{"compound": "gaseous FeCpCl(CO)", "system": "name: carbonylchloro(cyclopentadienyl)iron", "method": "ωB97M-V//ωB97X-D3(BJ)", "remark": "a ground state's spin is unsure", "Fe 3d component of the MO emptied upon vertical ionization [%]": 80, "Cl 3p component of the MO emptied upon vertical ionization [%]": 12, "√⟨r²⟩ of the orbital emptied upon vertical ionization [angstrom]": 1.3}
{"compound": "gaseous Fe(CO)4(PH3)", "system": "name: tetracarbonyl(phosphine)iron", "method": "ωB97M-V//ωB97X-D3(BJ)", "Fe 3d component of the MO emptied upon vertical ionization [%]": 58, "C 2p component of the MO emptied upon vertical ionization [%]": 18, "O 2p component of the MO emptied upon vertical ionization [%]": 14, "√⟨r²⟩ of the orbital emptied upon vertical ionization [angstrom]": 1.6}
{"compound": "gaseous FeCpEt(CO)", "system": "name: carbonyl(cyclopentadienyl)(ethyl)iron", "method": "ωB97M-V//ωB97X-D3(BJ)", "remark": "a ground state's spin is unsure", "Fe 3d component of the MO emptied upon vertical ionization [%]": 87, "C 2p component of the MO emptied upon vertical ionization [%]": 8, "√⟨r²⟩ of the orbital emptied upon vertical ionization [angstrom]": 1.1}
{"compound": "gaseous FeCl(CO)", "system": "name: carbonylchloroiron", "method": "ωB97M-V//ωB97X-D3(BJ)", "Fe 3d component of the MO emptied upon vertical ionization [%]": 72, "Cl 3p component of the MO emptied upon vertical ionization [%]": 11, "C 2p component of the MO emptied upon vertical ionization [%]": 9, "O 2p component of the MO emptied upon vertical ionization [%]": 7, "√⟨r²⟩ of the orbital emptied upon vertical ionization [angstrom]": 1.4}